Calculated properties

We ran r2SCAN+rVV10 on trigonal CaSnTeO<sub>6</sub> (P312) and found that its net spin moment is 0.00 μB/atom.

When monoclinic Na<sub>4</sub>AlTiSi<sub>2</sub>O<sub>8</sub>(PO<sub>4</sub>) (Cc) is calculated with r2SCAN meta-GGA, the net spin moment is 0.00 μB/atom.